Simulation summary

| crystal | space group | system | functional | remark | result |
|---|---|---|---|---|---|
| BaNiSnSb | Cmcm, orthorhombic | - | DFT-PBEsol | - | N(E) within ~0.2 eV of EF 0.495 states/eV per atom; Hill shear modulus 30.11 GPa; Young's modulus (Voigt–Reuss–Hill average) 77.53 GPa; ν_VRH 0.287; polycrystalline P-wave velocity 3.756 km/s; polycrystalline transverse sound velocity 2.052 km/s |
| LaNiSb | F-43m, cubic | - | DFT-PBEsol | without LO-TO splitting | highest-frequency Γ mode without LO–TO splitting 165 1/cm |
| Sr2Ca2Cd2P2BiSb | Cm, monoclinic | - | DFT-HSE06 | - | crystallographic density Dx 4.997 g/cc; average nearest-neighbor distance 2.835 Å; lattice parameter a 16.83 Å; lattice parameter b 4.467 Å; lattice parameter c 7.718 Å; β angle of the conventional unit cell 90.38 degrees |
| Cu2ScAlCl8 | C2, monoclinic | - | DFT-r2SCAN | - | maximum phonon frequency at Γ (simulation cell) 482.4 1/cm; mixing energy relative to CuScCl4 and CuAlCl4 in the I-4 structure 0.858 meV/atom |
| Ag2CdI4 | I-42m, tetragonal | ε_biax = +1.2% in the (100) plane | PET-OMat-S (machine-learned potential) | - | cell volume per atom 40.9 Å3/atom |
| Ge2PtSe5S | Cm, monoclinic | - | r²SCAN+rVV10 | - | ΔEf -0.33 eV per atom |
| In5P3SO2 | Pmm2, orthorhombic | - | DFT-PBEsol | doubtful: differences from other cells or methods may come from unequal k-meshes, smearings or other settings | maximum phonon frequency at Γ (simulation cell) 502.3 1/cm |
| NbRhGe | F-43m | +0.5% uniaxial strain along [110] | PBEsol on HSE06 bands + spin-orbit coupling | - | spherically averaged electron mobility μn (300 K) 897.7 cm²/Vs; electron mobility μe in the loading direction at T = 300 K 891.8 cm²/Vs; average electron mobility perpendicular to the stress at 300 K 900.6 cm²/Vs; one-third of the trace of the hole mobility tensor at 300 K 263.7 cm²/Vs; hole mobility along the stress direction at 300 K 296.4 cm²/Vs; average μh normal to the stress axis at 300 K 247.3 cm²/Vs |